Simulation summary

Compound	Symmetry	Case	Functional	Remark	Result
GaN(0001) with three Cl for every four top Ga atoms	-	one impact of a neutral 5 eV H atom, perpendicular incidence, aimed 0.1 Å off the highest Ga atom, path 1.78 Å from Cl (1.8 Å above the top) and 1.85 Å from Cl (1.8 Å above the top), substrate at 0 K, depths from the host's highest atom, positive downward, negative above	r2SCAN molecular dynamics	one trajectory, not a mean	gain in potential energy (at 0.3 fs) -0.03 eV; gain in potential energy (at 2.3 fs) 0.02 eV; gain in potential energy (at 4.4 fs) 0.24 eV; gain in potential energy (at 6.5 fs) 0.67 eV; gain in potential energy (at 8.7 fs) 0.32 eV; gain in potential energy (at 11.4 fs) 4.71 eV
Al(CH3)2Cl* → Al(CH3)Cl* + CH3* on the Al/Cu-terminated θ-CuAl2(101) surface	-	-	RPBE//rev-vdW-DF2	this method puts whole depositions too far uphill	reaction energy (each species adsorbed separately) 0.03 eV
c-boron nitride	-	vanadium-for-B substitution, charge -1, spin 3/2, about C3v symmetry, nucleus: B with 4 N at 1.51 to 1.59 Å, 2.6 Å from the atom with the most spin, mean of 6 alike	r2SCAN on HSE06 geometries	in a test radical the isotropic part was over 25% off the all-electron value	isotropic ¹¹B hyperfine coupling a 5.91 MHz; axial ¹¹B hyperfine coupling b (A∥ = a + 2b) 0.96 MHz
the aqueous cleavage of the B-N bond of B(NH2)(OH)-NHB(NH2)2 (a cluster model of boron nitride) by H3PO4	-	3 further explicit waters, etchant at 1 mol/L, associative path	LC-ωPBE-D3(BJ)/SMD//B3LYP-D4	this method missed its lab check	Gibbs energy of the reactant complex relative to the separated reactants (25 °C) -0.4 kJ/mol; Gibbs energy of the first transition state relative to the separated reactants (B-O forms and H transfer, 25 °C) 24.2 kJ/mol; Gibbs energy of the first intermediate relative to the separated reactants (adduct, 25 °C) -31.8 kJ/mol; Gibbs energy of the second transition state relative to the separated reactants (2 H transfers, 25 °C) -12.4 kJ/mol; Gibbs energy of the second intermediate relative to the separated reactants (adduct, 25 °C) -47.7 kJ/mol; Gibbs energy of the third transition state relative to the separated reactants (B-N breaks, 25 °C) 6.7 kJ/mol
one additional O atom incorporated in an amorphous Cu50Ta50 matrix	-	ground-state site, average across supercells	DFT-r2SCAN	a most stable site has a host atom moved to another place, and a lower one may have been missed; a learned potential made the glass	distance from O to the nearest host atom 2.07 Å; coordination number of O 5
Si0.5Ge0.5(100)-(2×1), with one H on each dimer atom	-	etch step (*Si)Ge(OH)3 + H2O(g) → *SiH + Ge(OH)4(g) (H2O breaking the last Ge-Si back bond; once the site has reacted with 2 H2O), at the Ge that starts bonded to O at 1.78, O at 1.79, O at 1.80 and Si at 2.39 Å, whose 2.39 Å bond breaks, 1.22 nm² cell	HSE06-D3(BJ)//r2SCAN+rVV10	r2SCAN+rVV10 missed its lab check on barriers; a lower path may exist; may include the relief of strain in an etched pit; one random arrangement of the alloy	reverse barrier (from the adsorbed products) 1.93 eV
orthorhombic Hf0.5Zr0.5O2(100) on amorphous SiO2	-	Zr atom (bonded to 6 O at 2.09 to 2.29 Å; 2.1 Å from the defect's centre; 4.1 Å into the orthorhombic Hf0.5Zr0.5O2 from the interface) at an O vacancy (charge 0; 3.0 Å into the orthorhombic Hf0.5Zr0.5O2 from the interface) in a stack	PBEsol ΔSCF on HSE06 geometries	atoms' shifts narrowly missed their lab check; one small model of the interface; the alloy is an ordered stand-in	core-level Zr 3d binding-energy shift (relative to the mean line inside the orthorhombic Hf0.5Zr0.5O2 without the defect) -0.43 eV; initial-state part of the Zr 3d shift (relative to the mean line inside the orthorhombic Hf0.5Zr0.5O2 without the defect) 0.05 eV; final-state (screening) part of the Zr 3d shift (relative to the mean line inside the orthorhombic Hf0.5Zr0.5O2 without the defect) -0.48 eV
silver grain boundary diffusion in fcc rhodium at the Σ9 (221)[1-10] symmetric tilt GB	-	-	DFT-r2SCAN	this method missed its lab check	migration barrier of the pair of substitutional Ag and a vacancy on Rh sites (along [1-10]) 1.61 eV; migration barrier of the pair of substitutional Ag and a vacancy on Rh sites (along [11-4]) 1.91 eV; migration barrier of the Ag interstitial or interstitialcy (along [1-10]) 1.28 eV; migration barrier of the Ag interstitial or interstitialcy (along [11-4]) 1.61 eV
TaCl5 on Al3Ta(110) with Al termination and an Cl precoverage of 7.2 per nm²	-	A = 1.4 nm²	optB88-vdW//rev-vdW-DF2	the same calculation in rev-vdW-DF2 missed its lab check on clean surfaces; the surface itself rearranges; the layer rearranges into a lower form than its reference; may include a further rebuilding of the surface; it binds differently on the clean surface	change in adsorption energy from the clean surface (positive if weaker) 1.47 eV
interstitial O near the interface of SiO2 on the polar faces of Al0.25Ga0.75N	-	0.5 Å into the amorphous SiO2 from interface 2, the N face, (000-1), of Al0.25Ga0.75N against SiO2, bonded to 1 Ga + 1 Si at charge +2, bonded to 1 Ga + 1 Si at charge -2	DFT-HSE06	one site in one model; shallow levels aren't counted; includes a wider rearrangement of the stack; the defect moves or rebonds away from this site; its depth differs with its charge	stable charge with the Fermi level at the VBM of Al0.25Ga0.75N 2 e; stable charge with the Fermi level at the CBM of Al0.25Ga0.75N -2 e
Si(111), with one F on each top Si atom	-	surface Si atom (bonded to F and 3 Si, and to N of the adsorbate; 1.3 Å below the adsorbate-free surface's top heavy atom) beside intact adsorbed pyridine, coverage 0.87 per nm²	r2SCAN+rVV10	an idealized termination	bond length Si-F 1.69 Å; shortest bond length Si-Si 2.37 Å; longest bond length Si-Si 2.51 Å; bond length Si-N (to the adsorbate) 1.95 Å
HfF4(100)	-	reaction Hf* + 4 F* + 3 Hacnac(g) → Hf vacancy + HfF(acnac)3(g) + 3 HF(g) (acnac = 4-iminopent-2-en-2-olate) at a top Hf atom (originally bonded to 6 F), 1.52 nm² cell	rev-vdW-DF2//r2SCAN+rVV10	r2SCAN+rVV10 missed its lab check on which materials etch	overall reaction energy per atom removed 3.21 eV
beta-silicon nitride	-	Ti–C complex (Ti_Si–C_Si), minimum-energy configuration at every charge state	DFT-HSE06	not checked against measurements	lowest principal value of the elastic dipole (positive if it expands the crystal) (charge 0) -14.1 eV; middle principal value of the elastic dipole (positive if it expands the crystal) (charge 0) -5.7 eV; highest principal value of the elastic dipole (positive if it expands the crystal) (charge 0) -2.9 eV
substitutional Mn on the Al site at the Σ5(210)[001] symmetric tilt grain boundary of CsCl-type NiAl	-	solute concentration per unit boundary area: 5.45 nm⁻²	DFT-PBEsol	-	magnetic moment of the Mn solute 3.38 μB
Σ3 (112)[1-10] symmetric tilt CSL boundary in CsCl-type IrAl with Al substituted by Mo	-	substituted for Al where the boundary is most open, one solute atom per 0.88 nm² of grain boundary	DFT-r2SCAN	not checked against measurements	segregation energy from a substitutional site in bulk IrAl (negative if bound) -0.88 eV
gallium zinc oxide (amorphous, 1 Ga per 1 Zn)	-	O atom (bonded to 2 Ga and 1 Zn; 2.44 Å from the defect) at an O vacancy holding one H (charge -1; as H on metal; the missing O was bonded to 2 Ga and 1 Zn; nearest metals Ga at 1.2 Å, Ga at 1.8 Å, Zn at 2.1 Å, Ga at 3.4 Å and Ga at 3.7 Å)	LAK on r2SCAN geometries	such values missed their lab check; a learned potential made the glass; metals trap two of the electrons; the sign means little, as η is near 1	quadrupole coupling C_Q of ¹⁷O 3.47 MHz
amorphous In-Ga-Zn oxide (In:Ga:Zn = 4:1:1)	-	O atom (bonded to 4 In at 2.06 to 2.35 Å) (the higher in coupling of 2 such), defect-free, quenched sample 5	HSE06 on r2SCAN geometries	such values missed their lab check; a learned potential made the glass	quadrupole coupling C_Q of ¹⁷O -1.75 MHz
clean rutile SnO2 (110) surface	-	ordered monolayer of the thiol C11H22S (R-SH → RS* + H*, R = undec-10-enyl, H* on a surface anion), 4.66 molecules per square nanometre, with 2 in the computational cell	r2SCAN+rVV10 on rev-vdW-DF2 geometries	this kind of calculation missed its lab check; sensitive to the slab's thickness; such changes were mostly too negative; may be far off, as the layer closes the slab's gap	change in work function on coating (the step in the vacuum level, with no band bending) -2.02 eV
palladium silicide (Pd2Si)	P-62m	B diffusing interstitially, fast-diffusion direction, little anisotropy, B2H6/H2 atmosphere at 1 bar per gas, dilute-limit model excluding compound formation	r2SCAN + harmonic transition-state theory	not checked against measurements	log10 of the permeability in atoms/(m s) (100 °C) -1.7
reconstructed amorphous SiO2 with OH, plus 0.7 HCl per nm²	-	recoil ejection of HCl from the surface, centre-of-mass kick of 0.5007 eV on HCl away from the surface along its normal, not covalently bonded, Cl lying 0.22 Å below the highest atom, 1.45 nm² cell, 0 K, single run	r2SCAN molecular dynamics	a learned potential made the glass	greatest force pulling the HCl back 0.20 eV/Å; rise of the HCl at the greatest force 1.47 Å; angle of its flight from the normal (as the HCl comes clear) 31 degrees; kinetic energy of its lateral motion (as the HCl comes clear) 0.04 eV; kinetic energy of its rotation and vibration (as the HCl comes clear) 0.00 eV; kinetic energy of the slab (as the HCl comes clear) 0.01 eV
C	Fd-3m	Ru on C's site, charge +1, spin 1/2, about D2d symmetry, nucleus: C with 3 C at 1.51 to 1.52 Å and 1 Ru at 1.82 Å, 1.82 Å from the atom with the most spin, mean of 4 alike	DFT-HSE06	-	principal ¹³C hyperfine value (smallest in size) -11.4 MHz; principal ¹³C hyperfine value (middle in size) -15.3 MHz; principal ¹³C hyperfine value (largest in size) -15.7 MHz; core-polarization part of the isotropic ¹³C hyperfine coupling 1.91 MHz
gas-phase dissociative ionization e⁻ + LaCl2(NEt2) → LaCl2⁺ + NEt2 + 2 e⁻	-	-	ωB97M-V//ωB97X-D3(BJ)	not checked against measurements	thermochemical threshold energy at 0 K 9.65 eV
product complex of the gas-phase abstraction Ti(N(CH3)2)2Cl2 + OH → Ti(CH3NCH2)(N(CH3)2)Cl2 + H2O	-	2S+1 = 2	ωB97X-D3(BJ)	-	C-H distance (bond that the reaction breaks) 5.39 Å; C-H Mayer bond order (bond that the reaction breaks) 0.00; O-H distance (bond that the reaction forms) 0.97 Å; O-H Mayer bond order (bond that the reaction forms) 0.94
Sn-substituted InAlP2 (P-4m2, 6.25% of In atoms replaced, dopant density 6.8×10²⁰ cm⁻³)	-	ordered alloy, neutral dopants in a periodic supercell, undoped r2SCAN lattice parameters, without SOC	DFT-r2SCAN	not checked against measurements; its carriers are neither clearly free nor bound	magnetic moment per dopant 0.44 μB; magnetic moment on Sn 0.06 μB; magnetic moment on Sn's neighbors 0.12 μB
the aqueous cleavage of the B-O bond of B(OH)2-OSi(OH)3 (a cluster model of borosilicate glass) by HF2⁻	-	no further explicit waters, etchant at 1 mol/L, associative path	r2SCAN-D4/SMD//B3LYP-D4	this method missed its lab check; with so few waters the barrier may be far off	Gibbs energy barrier at 25 °C (largest rise from the reactants or any minimum reached first) 57.0 kJ/mol; log10 of the Eyring rate per bond in s⁻¹ (25 °C, 1 mol/L of etchant) 2.8
ZrO2:Al (monoclinic P21/c, 12.5 cat.% Al, compensating V_O at 3.12% of O sites, dopants sequentially filling adjacent cation planes ⊥ polar-phase c axis)	-	unstrained Zr28Al4O62 supercell	DFT-HSE06	not checked against measurements; the monoclinic phase is strongly distorted	shortest edge of the pseudocubic cell 5.099 Å; middle edge of the pseudocubic cell 5.145 Å; longest edge of the pseudocubic cell 5.332 Å
TiSi(210) slab with one Cu atom substituted at the Si site 0.7 Å below its Si/Ti-terminated surface	-	cell axes ordered b < c < a	rev-vdW-DF2	-	height of Cu above the clean surface's top atoms -0.82 Å; displacement of Cu from the lattice site 0.16 Å; distance from Cu to the nearest Si 2.36 Å; distance from Cu to the nearest Ti 2.53 Å; Bader charge of Cu -1.02 e; largest displacement of a host atom 0.05 Å
N_O substitutional defect near the Al2O3/Al0.25Ga0.75N(0001) interface	-	2.9 Å into the amorphous Al2O3 from interface 2, the N face, (000-1), of Al0.25Ga0.75N against Al2O3, at a site bonded to 3 Al, Fermi level at the VBM of Al0.25Ga0.75N, against N2 molecules and O2 molecules	DFT-r2SCAN	one site in one model; not converged with the cell's size; its depth differs with its charge; not checked against measurements	formation energy (charge +2) 4.95 eV
Ru2Al3	I4/mmm	rhodium impurity atoms dissolved, chemical potentials bounded by the elemental phases or spontaneous vacancy formation, competing compounds not considered	PBEsol on r2SCAN geometries	the same calculation in r2SCAN missed its lab check; this route is in doubt	equilibrium activation energy of diffusion by Ru vacancies, from its most stable site (Ru-rich) 5.57 eV; equilibrium activation energy of diffusion by Al vacancies, from its most stable site (Ru-rich) 4.17 eV; equilibrium activation energy of diffusion by Ru vacancies, from its most stable site (Al-rich) 3.89 eV; equilibrium activation energy of diffusion by Al vacancies, from its most stable site (Al-rich) 8.09 eV
tetragonal PbTiO3	P4mm	Rh on Pb's site	G0W0 from r2SCAN + r2SCAN relaxation energies	less sure for a partly filled d or f shell; a charge may not be stable; the host's gap is unsure; not converged with the cell's size; not checked against measurements	transition level above valence band (+2/+1) 0.19 eV; transition level above valence band (+1/0) 1.30 eV; transition level above valence band (0/-1) 1.42 eV
gaseous ZnMe(NC4H8)	-	name: methyl(pyrrolidino)zinc	CCSD(T)//ωB97X-D3(BJ)	not checked against measurements	vertical ionization energy 7.54 eV; adiabatic ionization energy 7.17 eV
monoclinic hafnium dioxide	P21/c	Ti–C complex (Ti_Hf–C_O), charge +1, spin 1/2, on the O site with 3 Hf at a mean 2.08 Å, about C1 symmetry, nucleus: C with 1 O at 1.39 Å, 1 Ti at 1.96 Å and 2 Hf at 2.36 to 2.68 Å, part of the defect and with the most spin	r2SCAN on HSE06 geometries	this charge is never the stable one; in a test radical the isotropic part was over 25% off the all-electron value	isotropic ¹³C hyperfine coupling a 121 MHz; axial ¹³C hyperfine coupling b (A∥ = a + 2b) 56.3 MHz